Calculated properties

Within SevenNet-0 (machine-learned potential), WSiC2 [Pmc2_1] is found to have a G_VRH of 72.00 GPa, a Hill Young's modulus E_H of 194.1 GPa, a Poisson's ratio (Hill) of 0.348, a polycrystalline longitudinal sound velocity of 5.867 km/s, a polycrystalline shear wave velocity of 2.834 km/s and an elastic Debye temperature θ_D of 427.4 K. MoSi [P213] was studied in DFT (r2SCAN), where its mass density equals 7.186 g cm⁻³, its ⟨d_NN⟩ equals 2.428 Å, its lattice parameter a equals 4.858 Å and its mean Mo-site bond distance (CN = 13) equals 2.780 Å. ordered Al0.5Ga0.5N [R3m] (+1.6% biaxial strain in the (0001) plane) was studied in SCAN, where its calculated E_g (direct) equals 2.867 eV. Within DFT (PBEsol), In3Al2NP4 [R3m] is found to have an atomic volume of 21 A^3/atom.